First-principles data

Crystal; Space group; Theory; Density of states within about 0.2 eV of the Fermi energy [states/eV per atom]; Average Fermi velocity [10⁵ m/s]
SnSeTe; P3m1; PBE+D3(BJ); 0.460; 5.962